tetragonal ZnAl2Se4 (P-42c)
functional: diffusion Monte Carlo on cohesion (with LDA's fixed nodes)
diffusion Monte Carlo cohesive energy: 3.52 eV per atom

K2CaZr(C2O4)4·8H2O (I-4)
functional: diffusion Monte Carlo on cohesion (with LDA's fixed nodes)
diffusion Monte Carlo cohesive energy: 4.80 eV per atom

Sr2MgP2 (Cmc21)
functional: diffusion Monte Carlo on cohesion (with LDA's fixed nodes)
diffusion Monte Carlo cohesive energy: 3.51 eV per atom

tetragonal Be4As2Te (P42/nmc)
functional: diffusion Monte Carlo on cohesion (with LDA's fixed nodes)
diffusion Monte Carlo cohesive energy: 3.35 eV per atom

monoclinic Y2Zr2O2N2I3F (C2/m)
functional: diffusion Monte Carlo on cohesion (with LDA's fixed nodes)
diffusion Monte Carlo cohesive energy: 6.03 eV per atom

rhombohedral Ba6Si2OS (R-3)
functional: diffusion Monte Carlo on cohesion (with LDA's fixed nodes)
diffusion Monte Carlo cohesive energy: 3.80 eV per atom

CaSiN2 (Cmce)
functional: diffusion Monte Carlo on cohesion (with LDA's fixed nodes)
diffusion Monte Carlo cohesive energy: 5.40 eV per atom

ScAlCO (P63mc)
functional: diffusion Monte Carlo on cohesion (with LDA's fixed nodes)
diffusion Monte Carlo cohesive energy: 6.36 eV per atom

Rb2KZrSeClF4 (I4mm)
functional: diffusion Monte Carlo on cohesion (with LDA's fixed nodes)
diffusion Monte Carlo cohesive energy: 4.50 eV per atom

orthorhombic Si2O3Se (Ima2)
functional: diffusion Monte Carlo on cohesion (with LDA's fixed nodes)
diffusion Monte Carlo cohesive energy: 5.78 eV per atom

Be3Al2C3 (P3m1)
functional: diffusion Monte Carlo on cohesion (with LDA's fixed nodes)
diffusion Monte Carlo cohesive energy: 5.19 eV per atom

rock-salt BaS (Fm-3m)
functional: diffusion Monte Carlo on cohesion (with LDA's fixed nodes)
diffusion Monte Carlo cohesive energy: 4.82 eV per atom
observed: cohesive energy = 4.7 eV per atom (from formation heats)

Br3F5 (Cm)
functional: diffusion Monte Carlo on cohesion (with LDA's fixed nodes)
diffusion Monte Carlo cohesive energy: 1.65 eV per atom

CaF2 (P42/mnm)
functional: diffusion Monte Carlo on cohesion (with LDA's fixed nodes)
diffusion Monte Carlo cohesive energy: 5.38 eV per atom
observed: CaF2 (Fm-3m): cohesive energy = 370 kcal/mol (total bonding energy per mole of formula units)

BaCI (P-3m1)
functional: diffusion Monte Carlo on cohesion (with LDA's fixed nodes)
diffusion Monte Carlo cohesive energy: 4.67 eV per atom

YBO3 (Pnma)
functional: diffusion Monte Carlo on cohesion (with LDA's fixed nodes)
diffusion Monte Carlo cohesive energy: 7.20 eV per atom

orthorhombic Cs2SiSb2 (Ibam)
functional: diffusion Monte Carlo on cohesion (with LDA's fixed nodes)
diffusion Monte Carlo cohesive energy: 2.72 eV per atom

CsLiMgCl4 (P63)
functional: diffusion Monte Carlo on cohesion (with LDA's fixed nodes)
diffusion Monte Carlo cohesive energy: 3.54 eV per atom

wurtzite BeS
functional: diffusion Monte Carlo on cohesion (with LDA's fixed nodes)
diffusion Monte Carlo cohesive energy: 4.39 eV per atom
observed: BeS (F-43m): cohesive energy = 824 kJ/mol, or 4.27 eV per atom (heats of formation)

triclinic KP3I4 (P-1)
functional: diffusion Monte Carlo on cohesion (with LDA's fixed nodes)
diffusion Monte Carlo cohesive energy: 2.42 eV per atom

tetragonal ordered BeTe0.5Se0.5 (I-42d)
functional: diffusion Monte Carlo on cohesion (with LDA's fixed nodes)
diffusion Monte Carlo cohesive energy: 3.67 eV per atom

orthorhombic MgB2C2 (Pnnm)
functional: diffusion Monte Carlo on cohesion (with LDA's fixed nodes)
diffusion Monte Carlo cohesive energy: 5.95 eV per atom

B2O3-II
functional: diffusion Monte Carlo on cohesion (with LDA's fixed nodes)
diffusion Monte Carlo cohesive energy: 6.69 eV per atom
observed: B2O3 (phase not stated): cohesive energy = 754.43 kcal/mol, or 6.5431 eV per atom (single crystal, atomization enthalpy at 298.15 K)

antiperovskite Mg3SbN
functional: diffusion Monte Carlo on cohesion (with LDA's fixed nodes)
diffusion Monte Carlo cohesive energy: 3.10 eV per atom